Computed values

Within LC-ωPBE, Ag₂SbAsSe₂ in Pmn2₁ (remark: doubtful: it includes the strain energy of another functional's geometry) is found to have a mixing energy relative to AgSbSe and AgAsSe in the Pnma structure of -8.573 meV atom⁻¹.